{"formula": "Sr2CuGa3Sn4", "sg": "P-4m2", "xc": "r2SCAN", "volume per atom [Å³/atom]": 25}
{"formula": "Ti4CrRu3", "sg": "P4/mmm", "xc": "r2SCAN", "volume per atom [Å³/atom]": 14}
{"formula": "SrAu2ZnGe", "sg": "Imm2", "xc": "r2SCAN", "volume per atom [Å³/atom]": 22}
{"formula": "LaRhIrO6", "sg": "P-31c", "xc": "r2SCAN", "volume per atom [Å³/atom]": 14}
{"formula": "Cs4Au3As", "sg": "Pmm2", "xc": "r2SCAN", "volume per atom [Å³/atom]": 40}
{"formula": "Tl2AgBr2Cl2", "sg": "Pmm2", "xc": "r2SCAN+rVV10", "volume per atom [Å³/atom]": 32}
{"formula": "Rb2TbNpO6", "sg": "Fm-3m", "xc": "r2SCAN", "volume per atom [Å³/atom]": 16}
{"formula": "Ti2TaCu6", "sg": "P6/mmm", "xc": "r2SCAN", "volume per atom [Å³/atom]": 13}
{"formula": "ScNb3In2C2", "sg": "P3m1", "xc": "r2SCAN", "volume per atom [Å³/atom]": 16}
{"formula": "La3RhPt", "sg": "P2_1/m", "xc": "r2SCAN", "volume per atom [Å³/atom]": 29}
{"formula": "La2Au4Ga3Bi", "sg": "P-4m2", "xc": "r2SCAN", "volume per atom [Å³/atom]": 22}
{"formula": "SrLa3Se4", "sg": "Cmmm", "xc": "r2SCAN+rVV10", "volume per atom [Å³/atom]": 28}
{"formula": "CaCoNiB2", "sg": "I-4m2", "xc": "r2SCAN", "volume per atom [Å³/atom]": 12}
{"formula": "Mn2FeRuN4", "sg": "P1", "xc": "r2SCAN", "volume per atom [Å³/atom]": 11}
{"formula": "VNiCuZn", "sg": "P4mm", "xc": "r2SCAN", "volume per atom [Å³/atom]": 12}
{"formula": "KBa4As3O", "sg": "I4/mcm", "xc": "r2SCAN+rVV10", "volume per atom [Å³/atom]": 31}
{"formula": "MgMnSn", "sg": "Pnma", "xc": "r2SCAN", "volume per atom [Å³/atom]": 21}
{"formula": "Ag3InSn2", "sg": "Cmcm", "xc": "r2SCAN", "volume per atom [Å³/atom]": 22}
{"formula": "Ag3InCl8", "sg": "C2/m", "xc": "r2SCAN+rVV10", "volume per atom [Å³/atom]": 24}
{"formula": "Rb2Cd3O4", "sg": "C2/c", "xc": "r2SCAN", "volume per atom [Å³/atom]": 19}
{"formula": "TaNb6Zn", "sg": "Amm2", "xc": "r2SCAN", "volume per atom [Å³/atom]": 18}
{"formula": "AuSnS2", "sg": "R-3m", "xc": "r2SCAN+rVV10", "volume per atom [Å³/atom]": 25}
{"formula": "HfCo4P2", "sg": "P42/mnm", "xc": "r2SCAN", "volume per atom [Å³/atom]": 12}
{"formula": "TiTaPd4", "sg": "P4/mmm", "xc": "r2SCAN", "volume per atom [Å³/atom]": 16}